Calculated properties

| Crystal | Symmetry | System | Functional | Remark | Result |
|---|---|---|---|---|---|
| trigonal scandium indium aluminum oxide ScInAl₂O₆ | P3̄m1, No. 164 | - | LDA | - | theoretical Eg (direct) 3.096 eV |
| monoclinic tantalum vanadium oxide Ta₃VO₁₀ | Pm, No. 6 | - | r²SCAN | - | lattice parameter along the a axis 3.896 Å; b-axis length 3.791 Å; length of lattice vector c 12.72 Å; density 6.665 g/cm3; avg. NN distance rNN 1.848 Å; angle between the a and c axes of the conventional cell 90.50 ° |
| cubic vanadium selenide VSe | Fm3̄m, No. 225 | started as rocksalt | PET-OMat-S (machine-learned potential) | not the ground state | formation energy per atom -0.33 eV per atom |
| CrFeCl3Br3 | R3 | - | rev-vdW-DF2 | - | formation energy per atom -0.96 eV per atom |
| hexagonal BN | - | -2.25% biaxial strain in the (0001) plane | rev-vdW-DF2 | doubtful | orientationally averaged effective hole mass (harmonic average) 0.901 mₑ |
| Ga3Se2S | Cm | - | PET-OMAD-S+D3(BJ) (machine-learned potential) | - | average volume per atom 22.0 Å³/atom |
| rhombohedral GaIn₆NAs₆ | R3m, No. 160 | - | GGA-PBEsol | - | average volume per atom 25.9 Å³/atom |
| monoclinic ordered Hf₀.₅Zr₀.₅O₂ | C2/m, No. 12 | +1% biaxial strain in the (010) plane, other dimensions held | GGA-PBE | - | avg. NN distance rNN 2.217 Å; minimum distance from Hf to its nearest neighbors 2.215 Å; longest Hf bond length in the first coordination shell 2.230 Å |
| trigonal ordered Sc₀.₅Al₀.₅N | P3m1, No. 156 | at 15 GPa | GGA-PBEsol | without LO-TO splitting | maximum zone-center phonon frequency (no LO-TO splitting) 736 cm-1 |
| La3Sn2N3O4 | Immm | - | MACE-MPA-0 (machine-learned potential) | - | Voigt–Reuss–Hill shear modulus 62.04 GPa; Young's modulus (Voigt–Reuss–Hill average) 163.5 GPa; Poisson's ratio (Voigt–Reuss–Hill average) 0.318; polycrystalline longitudinal sound velocity 5.716 km/s; speed of sound (shear waves, polycrystal) 2.953 km/s; θD from the mean sound velocity 401.0 K |
| tetragonal Fe-Co-Pt-Ni compound Fe₂Co₂PtNi | P4mm, No. 99 | +2.4% biaxial strain in the (001) plane | EAM (force field) | - | strain-induced change in total energy 6.662 meV per atom; direction-averaged in-plane stress σip (positive for tension) 3.881 GPa |
| monoclinic Fe-Co-Ni compound FeCo₃Ni | Cm, No. 8 | -0.75% biaxial strain in the (001) plane | GGA-PBEsol | - | magnetic moment 1.58 μB/atom |
| Cr3Co9O16 | C222 | - | PBE+U | - | average volume per atom 10.5 Å³/atom |
| monoclinic tungsten titanium oxide WTiO₄ | P2₁/c, No. 14 | +1% uniaxial strain along [100] | PET-OMat-S (machine-learned potential) | - | strain-induced change in total energy 0.435 meV per atom; tension-positive uniaxial stress 1.444 GPa |
| monoclinic ordered K₀.₅Rb₀.₅BiF₄ | P2/m, No. 10 | - | r²SCAN | doubtful: it includes the strain energy of another functional's geometry | formation energy per atom -2.75 eV per atom |
| rhombohedral TaTiCN | R3m, No. 160 | - | MACE-MPA-0 (machine-learned potential) | - | average volume per atom 10.4 Å³/atom |